Simulation summary

B3LYP-D4/C-PCM with 12 explicit outer waters gives aqueous [Sr(NH2OH)(OH)(H2O)6]⁺ (dodecahedral, singlet, ligand bound by 1 amine N, protonated at O on N; ligand, in any protonation state: hydroxylamine) a mean Sr–N_amine distance of 2.790 Å, a ⟨r(Sr–O_OH)⟩ of 2.509 Å, a ⟨r(Sr–OH2)⟩ of 2.692 Å, a number of H-bonds donated by the solute to the outer waters of 12 and a number of H-bonds accepted from outer-shell waters of 6.